We ran HISS+SOC on Co₂HfSiGe (space group Cmcm, #63) (remark: doubtful: it includes the strain energy of another functional's geometry) and found that its enthalpy of mixing ΔH_mix from the I4/mmm end members Co₂HfSi₂ and Co₂HfGe₂ is 0.382 meV/atom.